Simulation summary

PBE0-D3(BJ) predicts that the gas-phase reaction Zr(NMe2)4 + H2S → Zr(NMe2)3(SH) + HNMe2 has a modulus of the imaginary harmonic frequency of the transition structure of 397 cm-1, a d(S-H) of the breaking bond in the transition state of 1.491 Å, a d(Zr-N) of the breaking bond in the transition state of 2.140 Å, a length of the incipient N-H bond at the first-order saddle point of 1.551 Å and a length of the incipient Zr-S bond at the first-order saddle point of 3.102 Å. ωB97M(2) with measured sublimation enthalpies and rev-vdW-DF2's formation energy of the solid predicts that the reaction Ni(dmap)2(g) + 2 SiH3CH3(g) → NiSi2(s) + CH3N(CH3)CH2C(CH3)O(g) + CH3NCH2(g) + HCHO(g) + C2H2(g) + 5 H2(g) + 2 CH3(g) (dmap: 1-dimethylamino-2-propoxide) (remark: the same calculation in ωB97M-V missed its lab check) has a heat of reaction at 298 K (ΔH) of 8.60 eV. HSE06 on r²SCAN geometries predicts that an O atom (neighbours Ga at 1.89 Å (which has 4 O), Ga at 1.91 Å (3 O), In at 2.12 Å (5 O); 3.04 Å from the defect) at an O vacancy (charge +1; the missing O was bonded to 1 Ga and 2 Zn; nearest metals Ga at 1.6 Å, Zn at 1.9 Å, Ga at 3.0 Å, Zn at 3.2 Å and Ga at 3.7 Å) in underdense amorphous InGaZnO4 of density 5.53 g/cm³ (remark: not checked against measurements; a learned potential made the glass; this form is never the stable one in HSE06) has an A_iso(¹⁷O) of -41.3 MHz, a ¹⁷O hyperfine principal value (smallest in magnitude) of -31.5 MHz, an intermediate-magnitude principal component of the oxygen-17 hyperfine interaction of -31.8 MHz and a largest-magnitude principal value of the ¹⁷O hyperfine tensor of -60.5 MHz. PBE0-D3(BJ) predicts that the gas-phase reaction WCl6 → WCl5 + Cl has an interatomic distance from tungsten to the chlorine atom of the leaving ligand in the reactant of 2.283 Å, a total WMBO to the leaving ligand of 0.94, a compliance-based force constant of the bond that breaks of 225 N/m, a net Bader charge on the leaving group in the reactant of -0.44 e and an electronic dissociation energy to frozen fragments of 323 kJ/mol. BEEF-vdW on rev-vdW-DF2 geometries predicts that an ordered monolayer of the phosphonic acid C8H19O3P (R-PO(OH)2 → RPO3H* + H*, R = octyl, H* on a surface anion) on HfO2(001) (monoclinic, clean surface) (remark: not checked against measurements; a small difference, which magnifies errors; at one density or more, protons moved, so the layer isn't quite the equation's product; at one density or more, includes a rearrangement of the surface) has a reaction energy per additional molecule as coverage goes from 2.53 to 3.79 nm⁻² (negative if favourable) of -2.5 eV. PBE0-D3(BJ) gives the gas-phase reaction Cu(nacnac)(CNMe) → Cu(nacnac) + CNMe (CNMe: methyl isocyanide, nacnac: N,N'-dimethyl-2,4-pentanediiminato) (remark: this method missed its lab check) an enthalpy of bond dissociation at 298 K of 148.3 kJ/mol and a reaction entropy ΔSr (298 K, 1 bar) of 134 J/(mol K). LAK on r²SCAN geometries gives GaN (P63mc) with Zn on 2.08% of the Ga sites (9.2×10²⁰ cm⁻³) (periodic array of neutral dopants, at the undoped r2SCAN lattice, no spin-orbit coupling) (remark: not checked against measurements) a calculated Eg (undoped host) of 2.700 eV. r²SCAN+rVV10 gives a parallel bilayer of BN midway between Ab Bc and Ab Ca stacking (at 2 GPa vertical pressure, sites listed from the bottom up, capitals for anions) (remark: not checked against measurements) an energy (enthalpy) relative to Ab Bc stacking of 7.00 meV per unit cell and an interlayer distance between facing atomic planes of 3.181 Å. r²SCAN-D4//ωB97X-D3(BJ) predicts that the homogeneous gas-phase protolytic reaction between WOF4 and N2H4 producing WO(NH2NH)F3 and HF (remark: the same calculation in ωB97M-V missed its lab check on activation energies; the saddle lies below the separated products) has a ΔH‡(298 K) relative to separated reactants on the singlet surface of -7.6 kJ/mol. BEEF-vdW on rescaled rev-vdW-DF2 geometries predicts that a single Al dopant replacing a host atom 4.4 Å under the Ru(10-11) surface (remark: the same calculation in rev-vdW-DF2 missed its lab check on pure metals) has a substitution energy of Al for Ru relative to bulk Al and bulk Ru of -0.72 eV. rev-vdW-DF2 predicts that SiF3CH3(ads) on TaSi2(10-12) with Si termination has a C-H bond length of the adsorbed species of 1.10 Å, a C-Si bond length of the adsorbed species of 1.83 Å and a longest Si-F bond length in the adsorbate of 1.60 Å. PBEsol ΔSCF on r²SCAN+rVV10 geometries predicts that a surface Ru atom (bonded to 6 Al and 4 Ru, and to Zn of the adsorbate; level with the adsorbate-free surface's top heavy atom; one of 2 alike) beside reacted ZnMe2 (split into CH3Zn (on Ru) and CH3 (on Al and Ru)) on bare RuAl (110) substrate (adsorbed at a surface density of 1.00 × 10¹⁴ per cm²) (remark: its lab check passed, but had no case like this; other products may be lower) has a Ru 3d5/2 core-level shift with respect to the substrate line of -0.09 eV. RPBE//r²SCAN+rVV10 gives the reaction Ru(tmm)(CO)3 → C7H5O3Ru* + H* (by C-H scission; Ru(tmm)(CO)3 = tricarbonyl(trimethylenemethane)ruthenium) on bare W(110) surface (slab cell with a surface area of 1.13 nm²) (remark: r2SCAN+rVV10 missed its lab check on barriers; the adsorbed molecule has a nearly broken bond) a reaction barrier from the adsorbed state of 0.36 eV. transition-state theory on ωB97M-V//PBE0-D3(BJ) gives the gas-phase reaction WO2(OiPr)2 → WO2(OH)(OiPr) + propene (remark: not checked against measurements) a log10 of the HPL rate constant k∞ in s⁻¹ at 200 °C of -9.4, a log10 of the HPL rate constant k∞ in s⁻¹ at 300 °C of -5.3 and a log10 of the HPL rate constant k∞ in s⁻¹ at 400 °C of -2.4. optB88-vdW//rev-vdW-DF2 predicts that the reaction SiCl3I* → SiCl2I* + Cl* on Si-terminated HfSi(210) (axes b < c < a) (remark: the same calculation in rev-vdW-DF2 missed its lab check; it probably has a faster way to split; no saddle was found on the path) has a maximum energy along the proposed reaction path, relative to the gas-phase reactant of -2.23 eV. r²SCAN+rVV10 predicts that a freestanding (011)-oriented Hf0.5Zr0.5O2 thin film 10 cation layers thick, cut from the ferroelectric orthorhombic Pca2_1 phase (polarization along the c axis, alternating Hf/Zr layers, bare surfaces) (remark: this method missed its lab check; it may have no barrier to the lower form; only metastable) has a relaxation of the metal-layer spacing d_7,8 compared with the bulk crystal (first layer on the positive side of the polarization) of -4.5 %, a relaxation of the metal-layer spacing d_8,9 compared with the bulk crystal (first layer on the positive side of the polarization) of 10.3 % and a relaxation of the metal-layer spacing d_9,10 compared with the bulk crystal (first layer on the positive side of the polarization) of -16.0 %.